crystal	case	theory	quadrupole coupling eQVzz/h of ⁶⁹Ga [MHz]	field-gradient asymmetry η	net spin on the atom (in its Voronoi cell) [electrons]	net s spin on the atom (in its PAW sphere) [electrons]	net p spin on the atom (in its PAW sphere) [electrons]	net d spin on the atom (in its PAW sphere) [electrons]
alpha-gallium nitride	defect pair of a Zn atom occupying a Ga lattice site and a Mn atom occupying a Ga lattice site, charge +1, spin 1, about Cs symmetry, nucleus: Ga with 4 N at 1.93 to 2.03 Å, 3.2 Å from the atom with the most spin	DFT-HSE06	26.2	0.02	0.007	0.003	0.005	-0.001